Compound & Symmetry & System & Method & Valence band maximum below the vacuum level [eV] \\
\hline
CsAlSe2 & C2/c & (001) surface & r2SCAN+rVV10 & 4.91 \\